Computed values

CsKAgSb [No. 11], -1.2% equibiaxial strain in (001) by vdW-DF-cx → volume 36.3 Å³ per atom